- AlMnY in Imma, #74: the RPA on formation and cohesion (on r²SCAN's orbitals) (remark: from α-Mn) energy of formation from the elements within the RPA -0.375 eV/atom